First-principles data

| Crystal | Symmetry | Case | Functional | Remark | Result |
|---|---|---|---|---|---|
| CdBeTe2 | Cc | - | r²SCAN+rVV10 | - | density 5.63 g/cm³; energy above competing phases 18 meV/atom; cohesive energy 3.03 eV/atom |
| Al3YC3(0001) surface | P63/mmc | - | r²SCAN+rVV10 | may be polar | surface energy 2.14 J/m2 |
| silver orthothiophosphate (Ag3PS4) | Pmn21 | - | HSE06 hybrid DFT | - | magnetic moment 0.00 μB/atom |
| Y4Al2C5 | P2/m | interstitial He | r2SCAN meta-GGA | - | change of the cell's net moment with one He atom added 0.00 μB |
| Fe2Co3Al | P4/nmm | - | r2SCAN meta-GGA | - | largest atomic moment 3.03 μB; magnetisation 1.70 T; size of the spin polarisation at Fermi level 100 %; lead of parallel spins over the best other order 164 meV per magnetic atom |
| Al4Be2Rh8CsTe2 | P4/mmm | - | r2SCAN meta-GGA | - | calculated band gap 0.00 eV |
| TaBi2AgTe2O10 | P-1 | - | HSE06 hybrid DFT | - | volume 15.5 Å³/atom |
| Be7Cu16PbGe7SiTe32 | P1 | - | HSEsol | - | energy above competing phases 24 meV/atom |